Calculated properties

1. hexagonal PbLuAgF6 (P-6): HSE06 with spin-orbit coupling difference between the direct and fundamental band gaps (HSE06+SOC) 0.07 eV, Eg(HSE06) − Eg(HSE06+SOC) 0.22 eV
2. monoclinic Li3AlMo2O6 (C2/m): r2SCAN+U theoretical band gap Eg 4.2 eV
3. ZnFeCrO4 (P-4m2): DFT (r2SCAN) current spin polarization P (maximized over direction) 0.0 %, largest altermagnetic band splitting 0.00 eV, mean altermagnetic band splitting 0.000 eV, E(lowest non-altermagnetic order) − E(lowest altermagnetic order) -3.5 meV per magnetic atom
4. orthorhombic CaCo3O4 (Pmn21): r2SCAN+U (remark: the magnetic order is undecided) maximum local magnetic moment 2.47 Bohr magnetons, net magnetization 0.33 T, energy of the lowest non-ferromagnetic order relative to the ferromagnetic state -37 meV per magnetic atom
5. monoclinic AgCrF5 (P2/m): r2SCAN+U calculated density 4.29 g cm⁻³, energy above the convex hull of competing phases 32 meV per atom
6. orthorhombic V3CrSiB4 (Pmmn), spin-unpolarized: DFT (PBE) shear modulus 212 GPa, modulus of elasticity 501 GPa
7. monoclinic HfTa3Te6 (Cm): optB86b-vdW V/N 27 Å^3/atom
8. orthorhombic LiYCo2Ni2 (Imm2): DFT (r2SCAN) formation energy per atom -0.1 eV/atom